Computed values

At the HSE06 with spin–orbit coupling level, hole-type charge carriers in orthorhombic BaGeO3 (remark: The holes are so heavy that they may hop rather than move in bands, which the calculation assumes) shows a max. power factor/τ (T = 600 K) of 18 ×10¹⁰ W/(m K² s).